First-principles data

NaAg2InCl6 [R3]; DFT-PBEsol; VRH shear modulus G 7.80 GPa; E_Hill 21.75 GPa; stiffness matrix element C11 49.20 GPa; stiffness matrix element C12 33.66 GPa